{"formula": "an O vacancy with added 2 H near the interface of amorphous SiO2 on amorphous InGaZnO4", "case": "6.4 Å into the amorphous InGaZnO4 from interface 1", "xc": "HSE06", "remark": "one site in one model; a nearby site is lower; a lower state of another sort isn't counted; a lower structure may be missing; the passivant doesn't stay bonded at the defect; includes a wider rearrangement of the stack; an unsure charge correction; its depth differs with its charge; not checked against measurements", "binding energy against dissociation into 2 free H atoms (positive = bound), at EF = EV of amorphous InGaZnO4 [eV]": 11.29, "binding energy of 2 H relative to free atoms (positive = bound), with the Fermi level at midgap of amorphous InGaZnO4 [eV]": 8.67, "binding energy of 2 H relative to free atoms (positive = bound), with the Fermi level at the conduction band minimum of amorphous InGaZnO4 [eV]": 6.05}
{"formula": "N–I bond cleavage on electron attachment to gas-phase NI giving I⁻ and neutral N", "xc": "B2GP-PLYP-D3(BJ)//ωB97X-D3(BJ)", "remark": "not checked against measurements", "0 K thermochemical threshold energy [eV]": -1.40}
{"formula": "3C-SiC:Al (F-43m, [Al] = 1.8×10²¹ cm⁻³, 3.7% of C sites)", "case": "neutral dopants in a periodic supercell, undoped r2SCAN lattice parameters, without SOC", "xc": "TASK on r2SCAN geometries", "remark": "not checked against measurements; the valence band edge is ill-defined", "calculated mean energy of the lowest majority-spin impurity band in the gap (above the valence band edge) [eV]": 0.59, "calculated bottom of the lowest majority-spin impurity band in the gap (above the valence band edge) [eV]": 0.10, "calculated top of the lowest majority-spin impurity band in the gap (above the valence band edge) [eV]": 1.65, "occupancy f of the lowest majority-spin impurity band (IB) in the gap [%]": 100, "share on Al of the lowest majority-spin impurity band in the gap [%]": 21, "share on Al's neighbors of the lowest majority-spin impurity band in the gap [%]": 34}
{"formula": "ZrSi", "sg": "Cmcm", "case": "jump of one host Si atom into a neighboring Si vacancy, 3.77 Å jump with fractional vector -1, 0, 0", "xc": "RPBE", "remark": "not checked against measurements", "migration barrier [eV]": 3.54}
{"formula": "O at the Σ7 (21-30)[0001] STGB of Ru (hcp)", "case": "interstitial solute, areal density 1.64 nm⁻²", "xc": "PBEsol + Landauer transport", "remark": "the same calculation in r2SCAN missed its lab check on pure metals' clean boundaries", "solute-induced increase in specific grain boundary resistance [fΩ m²]": 0.129, "RA [fΩ m²]": 0.709, "mean reflection coefficient for electrons [%]": 50.8, "G/A (Landauer) [×10¹⁵ S/m²]": 0.7173}
{"formula": "loss of one Cl atom from adsorbed TiCl2 to the surface, forming TiCl* and Cl*, on Si-terminated TiSi2 (C54) (111)", "xc": "rev-vdW-DF2", "TS Ti···Cl distance (bond cleavage) [Å]": 3.36, "ν_imag of the transition state (magnitude, slab frozen) [cm⁻¹]": 109, "net QTAIM charge on the adsorbate in the transition state [e]": 0.13, "change in forward activation energy on including zero-point energy [eV]": -0.01}
{"formula": "silylation channel of the gas-phase ScCl3 + SiH4 reaction leading to Sc(SiH3)Cl2 + HCl", "xc": "ωB97X-D3(BJ)", "ΔS‡(298 K, 1 bar) relative to separated reactants on the singlet surface [J/(mol K)]": -120.2, "ΔZPVE from the separated reactants to the singlet TS [kJ mol⁻¹]": -3.1}
{"formula": "bare W(110) slab", "case": "tricarbonyl(cycloheptatriene)molybdenum adsorbed on a full inhibitor layer of (dimethylamino)trimethylsilane (bound by SiMe3(NMe2) → SiC5H14N* + ½ H2; 2.0 per nm²), less one molecule per cell,, lateral cell area: 1.48 nm²", "xc": "rev-vdW-DF2//r2SCAN+rVV10", "remark": "not checked against measurements; the adsorbed molecule has taken so much charge that it has all but reacted", "adsorption energy of the intact molecule, negative when bound [eV]": -5.24}